First-principles data

[SevenNet-0 (machine-learned potential)] magnesium orthogermanate (space group #36): lowest zone-center optical phonon frequency (negative if imaginary) = 65.30 cm⁻¹
[MACE-MPA-0 (machine-learned potential)] ScAl2B6 (space group #191): lowest zone-center optical phonon frequency (negative if imaginary) = 214.6 cm⁻¹
[hybrid DFT (HSE06)] La2TiZnAs2O2 (space group #115): lowest zone-center optical phonon frequency (negative if imaginary) = 62.56 cm⁻¹
[MACE-MPA-0 (machine-learned potential)] YSc2Se3 (space group #164): lowest zone-center optical phonon frequency (negative if imaginary) = 84.46 cm⁻¹
[rVV10] Re4S2Te3Se3 (space group #6): lowest zone-center optical phonon frequency (negative if imaginary) = 16.65 cm⁻¹
[MACE-MPA-0 (machine-learned potential)] TaCoPtAl5 (space group Pmm2): lowest zone-center optical phonon frequency (negative if imaginary) = 64.07 cm⁻¹
[SevenNet-0 (machine-learned potential)] TaMo4Ni (space group #156) (remark: doubtful: it relaxed to a cell whose proportions differ from the given one's by over 8%): lowest zone-center optical phonon frequency (negative if imaginary) = -80.01 cm⁻¹
[SevenNet-l3i5 (machine-learned potential)] RhPdAs (space group #129): lowest zone-center optical phonon frequency (negative if imaginary) = 39.83 cm⁻¹
[MACE-MPA-0 (machine-learned potential)] TiW8 (space group #139): lowest zone-center optical phonon frequency (negative if imaginary) = 122.7 cm⁻¹
[SOGGA] VAu3 (space group Pm-3m): lowest zone-center optical phonon frequency (negative if imaginary) = 86.79 cm⁻¹
[DFT (r2SCAN)] Pd5PbGe (space group P4/mmm): lowest zone-center optical phonon frequency (negative if imaginary) = 77.80 cm⁻¹
[PET-OMat-S (machine-learned potential)] Nb4Co3Ni3Cu2 (space group #6): lowest zone-center optical phonon frequency (negative if imaginary) = 47.33 cm⁻¹
[PET-MAD-S 1.6 (machine-learned potential)] ScAlPAs (space group #109): lowest zone-center optical phonon frequency (negative if imaginary) = -58.61 cm⁻¹
[MACE-MPA-0 (machine-learned potential)] LaScGeN2O2 (space group #156): lowest zone-center optical phonon frequency (negative if imaginary) = 103.5 cm⁻¹
[SevenNet-l3i5 (machine-learned potential)] ReRu3Co2 (space group #38): lowest zone-center optical phonon frequency (negative if imaginary) = 65.59 cm⁻¹
[r2SCAN+D3(BJ)] xenon(IV) fluoride (space group #87), external pressure of 8 GPa: lowest zone-center optical phonon frequency (negative if imaginary) = 185.2 cm⁻¹
[PET-OMat-S+D3(BJ) (machine-learned potential)] Ag2SiSeTe2 (space group Cmc21): lowest zone-center optical phonon frequency (negative if imaginary) = 14.60 cm⁻¹
[hybrid DFT (HSE06)] La3Ag2NiSn3 (space group P-62m): lowest zone-center optical phonon frequency (negative if imaginary) = 74.23 cm⁻¹
[rVV10] Eu4PdCuZn2 (space group #187): lowest zone-center optical phonon frequency (negative if imaginary) = 24.95 cm⁻¹
[PET-MAD-S 1.6+D3(BJ) (machine-learned potential)] Sn3S2Se4 (space group #156): lowest zone-center optical phonon frequency (negative if imaginary) = 20.78 cm⁻¹
[PET-MAD-S 1.6 (machine-learned potential)] Tl2ZnF4 (space group I4/mmm): lowest zone-center optical phonon frequency (negative if imaginary) = 36.43 cm⁻¹
[DFT (PBEsol)] CeCo2Ga2 (space group #139): lowest zone-center optical phonon frequency (negative if imaginary) = 84.07 cm⁻¹
[PET-MAD-S 1.6 (machine-learned potential)] CsNa2NbO4 (space group #121): lowest zone-center optical phonon frequency (negative if imaginary) = 88.69 cm⁻¹
[PET-MAD-S 1.6 (machine-learned potential)] Sc3As2S (space group #164): lowest zone-center optical phonon frequency (negative if imaginary) = 113.7 cm⁻¹